DFT results

Ti6Ni4InGa (I4/mmm, tetragonal); SOGGA11; average DOS within approximately ±0.4 eV of the Fermi level: 1.233 states/eV per atom; energy of mixing ΔE_mix (reference states: Ti3Ni2Ga and Ti3Ni2In, both in space group P4/mmm): 10.13 meV/atom
RbIr2As2 (I4/mmm); HSEsol; average DOS within approximately ±0.4 eV of the Fermi level: 0.227 states/eV per atom
antiperovskite Ti3AlC; DFT (LDA); average DOS within approximately ±0.4 eV of the Fermi level: 0.634 states/eV per atom
Ta2NbN3 (P-62c, hexagonal); DFT (LDA); average DOS within approximately ±0.4 eV of the Fermi level: 0.124 states/eV per atom
WRu3Al2 (P4/mmm); DFT (r2SCAN); average DOS within approximately ±0.4 eV of the Fermi level: 0.480 states/eV per atom
Zr2Si2TeSe (P4mm, tetragonal); SG4 (remark: doubtful: it relaxed to a cell whose proportions differ from the given one's by over 8%); average DOS within approximately ±0.4 eV of the Fermi level: 0.179 states/eV per atom
Ti4ZrMo3C4 (R3m, rhombohedral); vdW-DF-cx; average DOS within approximately ±0.4 eV of the Fermi level: 0.867 states/eV per atom
MoWV8 (P-1, triclinic); DFT (r2SCAN); average DOS within approximately ±0.4 eV of the Fermi level: 1.311 states/eV per atom; Γ-point frequency of the computational cell's topmost phonon branch: 264.1 cm⁻¹; energy of mixing ΔE_mix (reference states: MoV4 and WV4, both in space group I4/m): 1.019 meV/atom
TaNb3Pt (Cm, monoclinic); DFT-PBEsol; average DOS within approximately ±0.4 eV of the Fermi level: 0.855 states/eV per atom; Hill shear modulus: 76.62 GPa; Hill Young's modulus E_H: 205.2 GPa; Γ-point frequency of the computational cell's topmost phonon branch: 234.0 cm⁻¹; energy of mixing ΔE_mix (reference states: Nb4Pt and Ta4Pt, both in space group C2/m): -4.689 meV/atom; Poisson's ratio ν_H in the Hill approximation: 0.339
PtAgC4N4 (Cmcm); PBEsol+SOC; average DOS within approximately ±0.4 eV of the Fermi level: 0.303 states/eV per atom
Ba2Mn2FeCoP4 (C222, orthorhombic); MS0 (remark: doubtful: a missing or small moment may come from starting with too little spin, or none); average DOS within approximately ±0.4 eV of the Fermi level: 0.676 states/eV per atom
Cu3AsSeS3 (R3m, rhombohedral); r²SCAN-L; average DOS within approximately ±0.4 eV of the Fermi level: 0.457 states/eV per atom; energy of mixing ΔE_mix (reference states: Cu3AsS4 and Cu3AsSe4, both in space group P-43m): 5.326 meV/atom
W3Zn2CdGa6 (Fmmm, orthorhombic); hybrid DFT (HSE06); average DOS within approximately ±0.4 eV of the Fermi level: 0.081 states/eV per atom
La4Ru4Si3Ge (I4mm, tetragonal); r²SCAN+SOC; average DOS within approximately ±0.4 eV of the Fermi level: 0.658 states/eV per atom
Ti2WMoS2Se6 (Pmm2), +2% biaxial strain in the (010) plane, other dimensions held; v2-sregTM; average DOS within approximately ±0.4 eV of the Fermi level: 0.560 states/eV per atom
La6As2SbBi3 (C2/m, monoclinic), P = 6 GPa; DFT (LDA); average DOS within approximately ±0.4 eV of the Fermi level: 0.239 states/eV per atom
Fe2CoNi (F222, orthorhombic); hybrid DFT (HSE06); average DOS within approximately ±0.4 eV of the Fermi level: 0.364 states/eV per atom; DOS spin polarization near E_F: -39.35 %; largest on-site spin moment: 3.262 Bohr magnetons
Sc3TaO (Pm-3m); DFT-PBEsol; average DOS within approximately ±0.4 eV of the Fermi level: 1.095 states/eV per atom; Γ-point frequency of the computational cell's topmost phonon branch: 424.7 cm⁻¹
La2Cu (Pnnm, orthorhombic); rev-vdW-DF2; average DOS within approximately ±0.4 eV of the Fermi level: 1.595 states/eV per atom
CaIn4Sb2 (C2/m, monoclinic); BLYP; average DOS within approximately ±0.4 eV of the Fermi level: 0.476 states/eV per atom
IrSn2 (Fm-3m); hybrid DFT (HSE06); average DOS within approximately ±0.4 eV of the Fermi level: 0.390 states/eV per atom
NbZr5C6 (P-3m1, trigonal); SG4; average DOS within approximately ±0.4 eV of the Fermi level: 0.226 states/eV per atom
ZrCuAl (Imma, orthorhombic); DFT-PBEsol; average DOS within approximately ±0.4 eV of the Fermi level: 0.871 states/eV per atom; DOS spin polarization near E_F: -1.29 %; largest on-site spin moment: 0.388 Bohr magnetons
Mg2Zr3In3 (C222, orthorhombic); DFT (LDA); average DOS within approximately ±0.4 eV of the Fermi level: 0.922 states/eV per atom